Simulation summary

HSE06-D3//r2SCAN+rVV10 run on O2 on an initially clean TiO2(101) surface, anatase polymorph, molecular adsorption, coverage 0.86 nm⁻² (remark: not checked against measurements) finished: Ead (negative values indicate attraction to the surface) = -0.17 eV
r2SCAN-D4/SMD//B3LYP-D4 with no outer waters run on aqueous equilibrium [Cu(SO4)(H2O)3]⁻ + SO4²⁻ ⇌ [Cu(SO4)2]³⁻ + 3 H2O, ligand, in any protonation state: sulfate (remark: the same calculation in ωB97M-V/SMD missed its lab check; the method's mean absolute error on like measurements is 8.8 log units) finished: log K for binding at 25 °C = 5.0
LAK on r2SCAN geometries run on amorphous GaZnO_x (Ga/Zn = 1/1), O atom (bonded to 1 Ga and 3 Zn at 1.89 to 2.06 Å), quenched sample no. 1, free of defects (remark: such values missed their lab check; a learned potential made the glass) finished: ¹⁷O C_Q = 1.67 MHz
DFT-PBEsol run on B31 rhodium silicide (remark: not checked against measurements) finished: electron-phonon interaction constant lambda = 0.314, a-axis transport EPC constant = 0.369, λtr (∥ b) = 0.299, λtr,c = 0.336, logarithmically averaged phonon energy ħω_log = 14.7 meV
DFT-PBEsol run on antipolar orthorhombic (Pbca) HfO2 with Ce on 3.12% of the cation sites, stress-free, one quasi-random Hf31CeO64 cell (remark: not checked against measurements) finished: ΔE vs. Pca2_1 = -15.0 meV per formula unit
RPBE//rev-vdW-DF2 run on reaction NH3* + Cl* → NH2* + HCl* on Al-terminated γ-TiAl(110) (remark: a lower minimum lies just before the saddle) finished: reaction barrier referenced to the separately adsorbed reactants = 1.46 eV
hybrid DFT (HSE06) run on diamond cubic Si (space group Fd-3m), interstitial Fe, in its lowest form at each charge finished: ε(+1/0) − E_VBM at ΔV/V = -1.5% (hydrostatic) = 0.697 eV, ε(+1/0) − E_VBM at ΔV/V = +1.5% (hydrostatic) = 0.778 eV, charge transition level ε(+1/0) relative to the VBM at -2% biaxial strain in the (001) plane, most favorable defect orientation = 0.574 eV, charge transition level ε(+1/0) relative to the VBM at +2% biaxial strain in the (001) plane, most favorable defect orientation = 0.637 eV, ε(+1/0) − E_VBM for the lowest-energy orientation under [110] uniaxial stress at -1% strain = 0.651 eV, ε(+1/0) − E_VBM for the lowest-energy orientation under [110] uniaxial stress at +1% strain = 0.718 eV
r2SCAN-D4//ωB97X-D3(BJ) run on gas-phase formation of Ta(CH3O)Cl4 and HCl from TaCl5 and CH3OH by protonolysis (remark: the same calculation in ωB97M-V missed its lab check on transition metals' reaction enthalpies) finished: H(products) − H(reactants) at 298 K = -35.9 kJ/mol
PBEsol on rescaled r2SCAN geometries run on NiSi2 (nickel disilicide) (space group Fm-3m, #225), free-standing [100] nanowire (d = 1.05 nm), 36-atom Ni12Si24 repeat unit, axial transport at 300 K (remark: not checked against measurements) finished: conductance in the ballistic limit = 5.30 G₀, G_ballistic/A = 0.471 ×10¹⁵ S/m², ballistic conductance per area normalized to the bulk value = 0.853, σ/σ_bulk (same constant τ) = 0.534
rev-vdW-DF2 run on cyclo[CH(CH(CH3)2)CH2CH2CH(CH3)CH2CH2] adsorbed on Ru(10-11) (remark: this method missed its lab check) finished: adsorption energy, with more negative values meaning stronger binding = -1.24 eV, formation energy w.r.t. CH4(g) + H2(g) = 4.99 eV
harmonic transition-state theory on rev-vdW-DF2 run on the reaction SiH2OC(CH3)(CHC(CH3)(O))* → acac* + SiH2* on Mo(321), acac: acetylacetonate (remark: this method missed its lab check on barriers) finished: 200 °C forward rate constant, log10(k/s⁻¹) = 7.0, 300 °C forward rate constant, log10(k/s⁻¹) = 8.2, 400 °C forward rate constant, log10(k/s⁻¹) = 9.1, log10 kb (s⁻¹ per site, unit coverages) at 300 °C = 2.7
rev-vdW-DF2 run on Cu(100) with one Cu atom 3.6 Å below the surface replaced by B (remark: this method missed its lab check on pure metals) finished: ΔE_sub (B from BH3(g) − 3/2 H2(g), Cu to Cu(s)) = 0.73 eV, solute segregation energy (zero at the corresponding site 5.4 Å deep, negative where this site is more stable) = 0.00 eV
PBEsol on r2SCAN+rVV10 geometries run on slab model of the monoclinic HfO2 (001) surface (P21/c, free-standing, 6 cation layers), 2 HCl adsorbed on each surface per 26 Å² cell (remark: not checked against measurements; sensitive to the arrangement of H) finished: absolute electrostatic potential energy difference between the vacuum regions on either side of the slab = 0.00 eV
optB88-vdW//r2SCAN+rVV10 run on native copper oxide modeled as Cu2O(100) with 5.6 bridging OH nm⁻², inhibitor layer of trimethoxy(propyl)silane (bound by Si(nPr)(OMe)3 + H* → SiC5H13O2* + CH4O), 1.43 nm² surface unit cell (remark: r2SCAN+rVV10 missed its lab check on layers' densities and losses; this layer may not form) finished: incremental reaction energy per molecule from 0 to 0.7 molecules per nm² = -0.93 eV, incremental reaction energy per molecule from 0.7 to 1.4 molecules per nm² = -1.13 eV, incremental reaction energy per molecule from 1.4 to 2.1 molecules per nm² = -0.68 eV, incremental reaction energy per molecule from 2.1 to 2.8 molecules per nm² = -0.09 eV
ωB97X-D3(BJ) run on gaseous Ru(CO)4(NH3)⁺, doublet, cation of: amminetetracarbonylruthenium finished: highest Hirshfeld spin population among the CO ligands = 0.09, spin population on the ammine ligand from Hirshfeld analysis = 0.03
harmonic transition-state theory on r2SCAN+rVV10//rev-vdW-DF2 run on fragmentation Ta(NH)F2(a) → TaF2(a) + NH(a) on (10-11)-oriented ε-TaN with nitrogen termination (remark: the same calculation in rev-vdW-DF2 missed its lab check on barriers; the saddle has no imaginary mode on a rigid slab) finished: 200 °C forward rate constant, log10(k/s⁻¹) = 4.7, 300 °C forward rate constant, log10(k/s⁻¹) = 6.0, 400 °C forward rate constant, log10(k/s⁻¹) = 7.0, log10 kb (s⁻¹ per site, unit coverages) at 300 °C = 7.6
HSE06//r2SCAN+rVV10 run on rearranged configuration of the OH-covered amorphous InGaZnO4 surface after exchange of 5.2 OH groups per nm² for Br, reaction OH(surface) + HBr(g) → Br(surface) + H2O(g), surface unit cell of 1.16 nm² (remark: not checked against measurements; a rebuilt layer, which a real surface needn't reach; one patch of a glass that a learned potential made) finished: integral reaction energy at this coverage, averaged from zero coverage = -0.63 eV, average ΔE of reaction over the coverage range from 3.4 per nm² to the present coverage = -0.24 eV
DFT (r2SCAN) run on amorphous In-Ga oxide (In:Ga = 1:1), In atom (neighbours O at 2.09, 2.11, 2.11, 2.19 and 2.34 Å; nearest metal In at 3.05 Å; 2.17 Å from the defect) at an O vacancy (charge +1; the missing O was bonded to 2 In and 1 Ga; nearest metals Ga at 2.0 Å, In at 2.1 Å, In at 2.2 Å, Ga at 3.7 Å and In at 3.7 Å) (remark: a learned potential made the glass; this form is never the stable one in HSE06) finished: s-orbital spin population in the atom's PAW sphere = 0.018 electrons, p component of the local spin magnetization in the PAW sphere = 0.015 electrons, nd↑ − nd↓ in the atom's PAW sphere = 0.005 electrons
PBEsol (partly with r2SCAN force constants) + T-matrix and Boltzmann transport run on diamond (carbon), Rh_C, +1 charge state, 1 × 10²⁰ defects per cm³, excluding phonon scattering by free carriers (remark: the same calculation in r2SCAN missed its lab check on dopants that give free carriers; from a small supercell, whose images affect the defect strongly) finished: κ_lat at 300 K with the defects modeled as pure mass disorder = 546 W/m·K, LTC at 300 K with the defect modelled solely by changes in interatomic force constants = 985 W/m·K
scalar-relativistic CCSD(T) run on isolated neutral Ti–Zn atom pair, head-on impact, CM-frame energies, lowest electronic state obtained (remark: not checked against measurements) finished: r_min at 1 eV = 2.232 Å, r_min at 3 eV = 1.903 Å, r_min at 10 eV = 1.556 Å, r_min at 30 eV = 1.257 Å, r_min at 100 eV = 0.968 Å, r_min at 300 eV = 0.728 Å
ωB97M-V//r2SCAN+rVV10 run on OH-terminated amorphous SiO2 (4.1 OH nm⁻²), reaction [C5H13O2Si]* + Ru(chd)(CO)3 → [C5H13O2Si]Ru(chd)(CO)2* + CO (Ru(chd)(CO)3 = tricarbonyl(1,3-cyclohexadiene)ruthenium) at a full inhibitor layer of trimethoxy(propyl)silane (bound by Si(nPr)(OMe)3 + H* → SiC5H13O2* + CH4O; 2.8 per nm²), less one molecule per cell,, 1.45 nm² surface unit cell (remark: not checked against measurements; one patch of a glass that a learned potential made; the separated products may be too high; the slab has a lower form) finished: reaction energy to the fully separated products, referenced to the separated reactants = 0.65 eV
r2SCAN+rVV10 run on polar orthorhombic (Pca21) Hf0.5Zr0.5O2 with Ge on 6.25% of the cation sites, zero external stress, one Hf15Zr15Ge2O64 SQS supercell, one domain, index 1 for the long axis and 3 for the polar axis, pointing along P relative to fluorite finished: clamped-ion piezoelectric constant e33 = 0.58 C/m², ionic contribution to the piezoelectric coefficient e33 = -2.35 C/m², clamped-ion component C33 of the elastic tensor = 446 GPa
CCSD(T)//ωB97X-D3(BJ) run on dissociative electron capture by gaseous AlOCl2 to give AlOCl + Cl⁻ (remark: not checked against measurements) finished: thermochemical reaction threshold ΔE(0 K) = -0.35 eV
HSE06 on r2SCAN geometries run on amorphous InGaO_x (In/Ga = 3/1), In atom (bonded to 5 O at 2.10 to 2.24 Å), quenched sample no. 2, free of defects (remark: such values missed their lab check, which had only other elements; a learned potential made the glass) finished: QCC C_Q for In-115 = 285 MHz